Computed values

rev-vdW-DF2 on r2SCAN+rVV10 geometries run on one C atom on free-standing monolayer h-BN with a nearest-neighbour vacancy pair (remark: barely checked against measurements) finished: ΔE_trap at the deepest site (relative to a pristine-sheet adatom, negative if trapped) = -8.05 eV
RPBE-D3(0) on r2SCAN+rVV10 geometries run on one C atom on free-standing monolayer 1H-WS2 with one S vacancy in the upper face (remark: r2SCAN+rVV10 missed the one such barrier measured; bonds of the sheet break open; partly strain, at r2SCAN+rVV10's lattice constant) finished: transmission transition-state energy referenced to the adsorbed atom on the undefected layer = 0.05 eV